Simulation summary

crystal & case & theory & remark & result \\
\hline
a-InGaZnO₄ model prepared by cooling at 270 K/ps & O atom (bonded to 1 In, 1 Ga and 1 Zn; 3.83 Å from the defect) (the lower in coupling of 2 such) at an O vacancy (charge +2; the missing O was bonded to 2 In and 1 Zn; nearest metals Zn at 2.0 Å, In at 2.5 Å, In at 2.6 Å, Zn at 2.8 Å and Zn at 3.0 Å) & HSE06 on r2SCAN geometries & such values missed their lab check; a learned potential made the glass; includes a lasting rearrangement of the glass; the sign means little, as η is near 1 & ¹⁷O quadrupolar coupling constant C_Q 4.77 MHz \\
amorphous In-Ga-Zn oxide (In:Ga:Zn = 4:2:3) & O atom (bonded to 2 In, 1 Ga and 1 Zn at 1.87 to 2.22 Å), defect-free, quenched sample 3 & LAK on r2SCAN geometries & such values missed their lab check; a learned potential made the glass & ¹⁷O quadrupolar coupling constant C_Q 2.75 MHz \\
amorphous mixed oxide of indium, gallium and zinc in the atomic proportions 1:1:4 & O atom (bonded to 1 In and 3 Zn; 2.73 Å from the defect) at interstitial H (charge -1; as H on metal; nearest metals Ga at 1.6 Å, In at 2.2 Å, Zn at 2.5 Å, In at 3.4 Å and Ga at 3.5 Å) & r²SCAN & such values missed their lab check; a learned potential made the glass; usually not the lowest form at this charge; includes a lasting rearrangement of the glass & ¹⁷O quadrupolar coupling constant C_Q -2.14 MHz; electric field gradient asymmetry parameter 0.79 \\
non-crystalline In-Ga oxide of metal composition In:Ga = 1:2 & O atom (bonded to 2 In and 2 Ga at 1.82 to 2.62 Å), defect-free, melt-quenched sample 2 & r2SCAN with semicore states & such values missed their lab check; a learned potential made the glass; the sign means little, as η is near 1 & ¹⁷O quadrupolar coupling constant C_Q -3.43 MHz \\
amorphous mixed oxide of indium, gallium and zinc in the atomic proportions 2:1:1 & O atom (bonded to 3 In and 1 Zn; 3.14 Å from the defect) at an O vacancy (charge +2; the missing O was bonded to 3 In and 1 Zn; nearest metals In at 2.4 Å, Zn at 2.5 Å, In at 2.6 Å, In at 2.6 Å and In at 3.4 Å) & r²SCAN & such values missed their lab check; a learned potential made the glass & ¹⁷O quadrupolar coupling constant C_Q -2.72 MHz; electric field gradient asymmetry parameter 0.87 \\
amorphous mixed oxide of indium, gallium and zinc in the atomic proportions 1:1:2 & O atom (bonded to 1 In and 2 Zn; 3.61 Å from the defect) at interstitial H (charge +1; as a hydroxyl; nearest metals In at 2.5 Å, In at 2.6 Å, Zn at 2.7 Å, In at 2.8 Å and Zn at 2.8 Å) & HSE06 on r2SCAN geometries & such values missed their lab check; a learned potential made the glass & ¹⁷O quadrupolar coupling constant C_Q -2.65 MHz \\
amorphous mixed oxide of indium, gallium and zinc in the atomic proportions 3:1:2 & O atom (bonded to 1 In, 2 Ga and 1 Zn; 2.76 Å from the defect) at interstitial H (charge -1; as H on metal; nearest metals Zn at 1.8 Å, In at 1.9 Å, Zn at 2.5 Å, In at 2.7 Å and Ga at 3.3 Å) & HSE06 on r2SCAN geometries & such values missed their lab check; a learned potential made the glass; usually not the lowest form at this charge; includes a lasting rearrangement of the glass & ¹⁷O quadrupolar coupling constant C_Q 3.33 MHz \\
amorphous mixed oxide of indium, gallium and zinc in the atomic proportions 3:1:1 & O atom (bonded to 1 In, 1 Ga and 1 Zn; 2.78 Å from the defect) at an O vacancy holding two H (charge 0; as two H on metals; the missing O was bonded to 3 In; nearest metals In at 2.0 Å, In at 2.2 Å, In at 2.5 Å, Zn at 2.6 Å and In at 3.6 Å) & HSE06 on r2SCAN geometries & such values missed their lab check; a learned potential made the glass & ¹⁷O quadrupolar coupling constant C_Q 4.93 MHz \\